Computed values

RbPtPb₂ intermetallic (space group Cmcm) / DFT (r2SCAN) / wavelength (dip in reflectance): 400 nm / reflectance (dip in reflectance): 40 %
Sc₃NbRh₄ intermetallic (space group P4/mmm) / DFT (r2SCAN) / wavelength (dip in reflectance): 420 nm / reflectance (dip in reflectance): 36 %
MnZn₃ intermetallic (space group P6₃/mmc) / DFT (r2SCAN) / wavelength (dip in reflectance): 570 nm / reflectance (dip in reflectance): 46 %
NaZn13 (space group Fm-3c) / DFT (r2SCAN) / wavelength (dip in reflectance): 580 nm / reflectance (dip in reflectance): 70 %